Calculated properties

Compound & Space group & Theory & Remark & ω$_{max}$(Γ) [cm⁻¹] \\
\hline
La$_3$PdZn & C2/m, No. 12 & SevenNet-l3i5 (machine-learned potential) & without LO-TO splitting & 187 \\
IrPt2S6 & C2/m & rVV10 & without LO-TO splitting & 336 \\
Ti$_2$VMo$_2$ & R$\bar{3}$m, No. 166 & MACE-MPA-0 (machine-learned potential) & without LO-TO splitting & 247 \\
Cs$_3$Rb$_2$AuBi$_2$ & R$\bar{3}$m, No. 166 & PBEsol & without LO-TO splitting & 140 \\
Ag3AsS4 & I-42m & PBEsol & without LO-TO splitting & 349 \\
CuSbSe & Pmn21 & PBEsol & without LO-TO splitting & 197 \\
Pt$_3$Cu$_2$ & P4/m, No. 83 & PBEsol & without LO-TO splitting & 225 \\
Pd4Au5 & Immm & PBEsol & without LO-TO splitting & 183 \\
Mn$_2$Co$_4$Ga$_2$C & I4/mmm, No. 139 & PBEsol & without LO-TO splitting & 679 \\
RbCuCl$_3$ & I4/mmm, No. 139 & PBEsol & without LO-TO splitting & 342 \\
Ti$_2$GeO$_6$ & C2/c, No. 15 & PBEsol & without LO-TO splitting & 987 \\
La$_4$Pd$_2$Ag$_5$ & P2/m, No. 10 & MACE-MPA-0 (machine-learned potential) & without LO-TO splitting & 141 \\
Ti4Co3Pd & R-3m & PBEsol & without LO-TO splitting & 267 \\
TaWMo$_2$ & Imm2, No. 44 & EAM (force field) & without LO-TO splitting & 251 \\
ZrTiCoPd & P4mm, No. 99 & PET-OMat-S (machine-learned potential) & without LO-TO splitting & 251 \\
Sc$_5$Ga$_2$N$_7$ & C2/m, No. 12 & MACE-MPA-0 (machine-learned potential) & without LO-TO splitting & 592 \\